crystal & case & method & remark & result \\
\hline
wz-Ga0.75Sc0.25N with a cation-site Lu concentration of 12.5% & stress-free, one quasi-random Ga30Sc12Lu6N48 cell, single domain & LDA & not checked against measurements & C11 271 GPa; C12 150 GPa; C13 130 GPa; C33 194 GPa; C44 77 GPa \\
polar Pca2₁ HfO2 containing Ca on 3.12% of cation sites together with compensating O-site vacancies on 1.56% of O sites & (001) film at +1% biaxial strain, one quasi-random Hf31CaO63 cell, single domain, axis 1 the long one and 3 along the polarization as counted from fluorite & PBEsol & not checked against measurements & C11 330 GPa; C22 372 GPa; C33 363 GPa; C23 118 GPa; C13 101 GPa; C12 120 GPa \\
wurtzite GaN with Sr on 4.17% of the cation sites and Sn on 4.17% of the cation sites & stress-free, one quasi-random Ga44Sr2Sn2N48 cell, single domain & HSE06 & not checked against measurements & C11 332 GPa; C12 127 GPa; C13 99 GPa; C33 354 GPa; C44 90 GPa \\
P6_3mc GaN & (0001) film at -3% biaxial strain, single domain & PBEsol & not checked against measurements & C11 393 GPa; C12 173 GPa; C13 108 GPa; C33 448 GPa; C44 85 GPa \\
wurtzite Al0.75Sc0.25N with 4.17% Hf on the cation sublattice and 4.17% C on the anion sublattice & stress-free, one quasi-random Al34Sc12Hf2C2N46 cell, single domain & PBEsol & not checked against measurements & C11 305 GPa; C12 151 GPa; C13 129 GPa; C33 200 GPa; C44 100 GPa \\
scandium-doped wurtzite AlN (25% of cation sites) with dopants only in alternate basal planes & stress-free, Al36Sc12N48 cell, single domain & PBEsol & - & C11 312 GPa; C12 136 GPa; C13 125 GPa; C33 246 GPa; C44 90 GPa \\
wz-Al0.67Sc0.33N with a cation-site Y concentration of 16.7% & (0001) film at -2% biaxial strain, one quasi-random Al24Sc16Y8N48 cell, single domain & r2SCAN+rVV10 & not checked against measurements & C11 261 GPa; C12 155 GPa; C13 134 GPa; C33 199 GPa; C44 79 GPa \\
wurtzite Al0.75Sc0.25N with 4.17% Mg on the cation sublattice and 4.17% O on the anion sublattice & stress-free, one quasi-random Al34Sc12Mg2N46O2 cell, single domain & r2SCAN & not checked against measurements & C11 320 GPa; C12 143 GPa; C13 126 GPa; C33 238 GPa; C44 103 GPa \\